First-principles data

PBE0-D3(BJ)//ωB97X-D3(BJ) gives gaseous AlF2 (name: aluminium difluoride) an adiabatic ionisation energy of 8.80 eV.

ωB97M-V//ωB97X-D3(BJ) gives gaseous CH2FCH (remark: not checked against measurements; a ground state's spin is unsure) an adiabatic IE with rearrangement upon ionization of 6.80 eV.

ωB97M-V//ωB97X-D3(BJ) gives gaseous BF2(NHMe2) (name: (dimethylamine)difluoroboron) (remark: not checked against measurements) an adiabatic ionisation energy of 4.81 eV.

B2GP-PLYP-D3(BJ)//ωB97X-D3(BJ) predicts that gaseous WCl2Br (name: bromodichlorotungsten) (remark: not checked against measurements; a ground state's spin is unsure) has an adiabatic ionisation energy of 8.01 eV.

r2SCAN-D4//ωB97X-D3(BJ) gives gaseous AlCl2(NH2) (name: amidodichloroaluminium) (remark: not checked against measurements) an adiabatic ionisation energy of 9.73 eV, an electron affinity (adiabatic) of 0.74 eV and a vertical electron detachment energy of the anion of 2.07 eV.

r2SCAN-D4//ωB97X-D3(BJ) predicts that gaseous AlCl2(NEtMe) (name: dichloro(ethylmethylamido)aluminium) (remark: not checked against measurements) has an adiabatic ionisation energy of 8.03 eV, an electron affinity (adiabatic) of 0.84 eV and a vertical electron detachment energy of the anion of 1.88 eV.

B2GP-PLYP-D3(BJ)//ωB97X-D3(BJ) gives gaseous NbO (name: niobium monoxide) (remark: this method's mean absolute error is over its lab check's limit) an adiabatic ionisation energy of 7.11 eV.

ωB97M-V//ωB97X-D3(BJ) predicts that gaseous Ta(O)H(OiPr) (name: hydrido(isopropoxo)oxotantalum) (remark: not checked against measurements) has an adiabatic ionisation energy of 7.33 eV.

PBE0-D3(BJ)//ωB97X-D3(BJ) gives gaseous TeOF3 (name: trifluorooxotellurium) (remark: not checked against measurements; a ground state's spin is unsure) an adiabatic ionisation energy of 10.99 eV.

PBE0-D3(BJ)//ωB97X-D3(BJ) predicts that gaseous CF2Br (name: bromodifluoromethyl radical) has an adiabatic ionisation energy of 8.41 eV.

ωB97M-V//ωB97X-D3(BJ) gives gaseous TiF3(C2H4) (name: (ethylene)trifluorotitanium) (remark: not checked against measurements) an adiabatic ionisation energy of 7.92 eV.

ωB97M-V//ωB97X-D3(BJ) predicts that gaseous TiF3(SMe2) (name: (dimethyl sulfide)trifluorotitanium) (remark: not checked against measurements) has an adiabatic ionisation energy of 7.12 eV.